DFT results

When the initial uptake of dichlorobis(cyclopentadienyl)hafnium with no inhibitor on pristine W(110) compared with an amorphous Si3N4 surface carrying 4.3 NH2 and 4.3 NH groups per nm² (precursor at 10 Pa) is calculated with transition-state theory on optB88-vdW//r²SCAN+rVV10 (no better than guessing on published processes) (remark: r2SCAN+rVV10 missed its lab check on sticking probabilities; first steps on ideal surfaces, not a film's selectivity; one patch of a glass that a learned potential made; the reference surface relaxed to a lower form; the slab has a lower form; this approach missed its lab check on selectivity; uptake on W(110) may be too high), the base-10 logarithm of the uptake rate on W(110) relative to Si3N4 at 150 °C is 6.1, the base-10 logarithm of the uptake rate on W(110) relative to Si3N4 at 250 °C is 5.6 and the base-10 logarithm of the uptake rate on W(110) relative to Si3N4 at 350 °C is 5.6.